Calculated properties

* Ba2TlPCl2 (11-20) surface [P-6m2], film thickness 4.4 Å: DFT (PBEsol) ionization potential 2.89 eV
* BaVSn2F8 (010) surface [P-1], film thickness 16.5 Å: HSE06 hybrid DFT ionization potential 4.22 eV
* Pb3SnS4 [R-3m], (10-10) surface, 4.8 Å film: r2SCAN meta-GGA ionization potential 4.98 eV
* KZnP, (11-20) film, about 8 Å thick: r2SCAN meta-GGA ionization potential 3.97 eV
* CdSn2O2Br2, nitrogen atom occupying an oxygen lattice site in a sheet, doped with 16.7% nitrogen: DFT (PBEsol) ionization potential 5.63 eV
* KScSe2 [R3m], (11-20) surface, 9.8 Å film: HSE06 hybrid DFT ionization potential 4.80 eV
* MgZnO2 [Pna21], (100) surface, 14.1 Å film: r2SCAN meta-GGA ionization potential 5.71 eV
* KIO2F2 (potassium difluorodioxoiodate) [Pca2_1], (100) surface plane, film thickness 8.3 Å: HSE06 hybrid DFT ionization potential 7.37 eV